Simulation summary

Calculations on GaBP2 (P-4m2) (P = 8 GPa) with PBEsol on HSE06 bands+SOC yield an electron mobility along the c axis at room temperature of 2636 cm2/V·s and an in-plane (ab) hole mobility at room temperature of 929.5 cm2/V·s. With PBEsol on HSE06 bands+SOC, we obtain for wurtzite beryllium monosulfide an electron mobility along the c axis at room temperature of 732.3 cm2/V·s, a one-third of the trace of the hole mobility tensor at room temperature of 148.1 cm2/V·s, an in-plane (ab) hole mobility at room temperature of 168.9 cm2/V·s and a mobility of holes in the c direction at room temperature of 106.4 cm2/V·s. Calculations on Sr2PdH4 (I4/mmm) with PBEsol on HSE06 bands+SOC (remark: doubtful) yield an electron mobility along the c axis at room temperature of 1.099 cm2/V·s. With PBEsol on HSE06 bands+SOC, we obtain for ScAlN2 (P4/nmm) an electron mobility along the c axis at room temperature of 1.966 cm2/V·s and a mobility of holes in the c direction at room temperature of 103.2 cm2/V·s.